Computed values

- tetragonal Mg<sub>2</sub>HfZr<sub>3</sub>In<sub>6</sub> (space group I4mm), 1.5 GPa: r²SCAN cell volume per atom 21.6 A^3/atom